Calculated properties

When the band of the Si-O stretch of OH bonded to Hf and Si (one mode per cell) at the reacting site before the step O-HfCl3* + HCOOH → O-HfCl2(O2CH)* + HCl (earlier: HfCl4 binds at O-H and loses Cl as HCl) on α-cristobalite SiO₂(101) surface with 4.9 single silanol groups per nm² (1.6 nm² cell) is calculated with rev-vdW-DF2 (remark: not checked against measurements; less sure, as it couples to atoms that were held), the infrared intensity (per cell, field normal to the surface) is 31 km/mol.
We ran r²SCAN+rVV10 on the band of the skeletal bend at C bonded to O and Ru (mixed with the skeletal bend at Ru bonded to C and 9 Ru; 2 modes per cell) at the reacting site after the step W(CO)6 → W(CO)5* + CO* on bare (0001)-oriented Ru (1.0 nm² cell) (remark: not checked against measurements; the product may have lower forms) and found that its infrared intensity (per cell, field normal to the surface) is 0.3 km/mol.
We ran rev-vdW-DF2 on the band of the symmetric Si-C stretch of CH3 bonded to Si (one mode per cell) at the reacting site after the step Si-H* + SiMe3(NMe2) → Si-SiMe3* + HNMe2 on 2×1-reconstructed (100) face of silicon with one hydrogen atom chemisorbed on every dimer atom (1.2 nm² cell) (remark: not checked against measurements; the product may have lower forms) and found that its infrared intensity (per cell, field normal to the surface) is 4.6 km/mol.
We ran rev-vdW-DF2 on the band of the Al-O stretch of OH bonded to two Al (one mode per cell) at the reacting site after the step O-HfCl3* + H2O → O-HfCl2(OH)* + HCl (earlier: HfCl4 binds at O-H and loses Cl as HCl) on hydroxylated α-Al₂O₃(0001) with a bridging OH density of 15.3 nm⁻² (1.4 nm² cell) (remark: not checked against measurements; the product may have lower forms; less sure, as it couples to atoms that were held) and found that its infrared intensity (per cell, field normal to the surface) is 3.9 km/mol.
When the band of the scissor of CH2 bonded to C and N (mixed with the antisymmetric deformation of CH3 bonded to N; 2 modes per cell) at the reacting site after the step N-H* + Hf(NEtMe)4 → N-Hf(NEtMe)3* + HNEtMe on β-Si₃N₄(0001) with 6.0 NH₂/nm² and 6.0 NH/nm² (1.5 nm² cell) is calculated with r²SCAN+rVV10 (remark: not checked against measurements; the product may have lower forms), the infrared intensity (per cell, field normal to the surface) is 0.8 km/mol.
When the band of the Ru-O stretch of OH bonded to Hf and Ru (mixed with the bend of OH bonded to Hf and Ru; one mode per cell) at the reacting site after the step O-H* + Ru(EtCp)(dmpd) → O-Ru(EtCp)* + Hdmpd (dmpd = 2,4-dimethylpentadienyl) on hydroxyl-terminated monoclinic HfO₂(1̄11) with 2.3 terminal and 2.3 bridged OH per nm² (1.3 nm² cell) is calculated with GGA-PBEsol (remark: not checked against measurements; the product may have lower forms; less sure, as it couples to atoms that were held), the infrared intensity (per cell, field normal to the surface) is 5.0 km/mol.
When the band of the rock of CH3 bonded to Ir (2 modes per cell) at the reacting site after the step SiMe3* → SiMe2* + Me* (earlier: SiMe3(NMe2) dissociates at its bond to NMe2) on bare (111)-oriented Ir (1.0 nm² cell) is calculated with rev-vdW-DF2 (remark: not checked against measurements; the product may have lower forms), the infrared intensity (per cell, field normal to the surface) is 0.2 km/mol.
When the band of the symmetric Mo-N stretch of N bonded to two C and two Mo (mixed with the torsion of CH3 bonded to N; motion of the slab's own bonds; one mode per cell) at the reacting site after the step SiMe3(NMe2) → SiMe3* + NMe2* on half a monolayer of O in threefold-hollow sites on Mo(110), 2×1 (1.1 nm² cell) is calculated with GGA-PBEsol (remark: not checked against measurements; the product may have lower forms; less sure, as it couples to atoms that were held), the infrared intensity (per cell, field normal to the surface) is 0.6 km/mol.